formula, system, method, remark, "forward-switching intrinsic Ec, from the steepest gradient of the energy–polarization path [MV/cm]", "intrinsic coercive field from the maximum slope of the switching path, backward [MV/cm]"
wurtzite AlN doped with 16.7% La on the cation sites, "fully relaxed, one Al40La8N48 SQS, uniform switching through the layered hexagonal (P6_3/mmc) structure", LDA, the same calculation in r2SCAN+rVV10 missed its lab check; real films switch at far lower fields, 35.6, 32.4